DFT results

| compound | symmetry | case | functional | density of states within about 0.4 eV of the Fermi level [states/eV per atom] |
|---|---|---|---|---|
| Ti₄SnC₂Se | No. 187 | - | DFT (PBEsol) | 0.416 |
| HfRh₂Zn | No. 123 | neutral interstitial carbon atom, supercell of 32 atoms | rev-vdW-DF2 | 0.283 |